At the SCAN level, scandium gold germanide (ScAuGe) (P4/nmm) shows a DOS within ~0.4 eV of EF of 0.483 states/eV per atom. According to r2SCAN, ZrTi4Nb3N8 (R3m) has a DOS within ~0.4 eV of EF of 0.402 states/eV per atom. At the PBE level, Hg3Cd3STe5 (Pmmm) (at 3 GPa) shows a DOS within ~0.4 eV of EF of 0.359 states/eV per atom. At the PBE+D3(BJ) level, tungsten niobium sulfide (WNbS4) (C2/m) (at 3 GPa) shows a DOS within ~0.4 eV of EF of 0.424 states/eV per atom.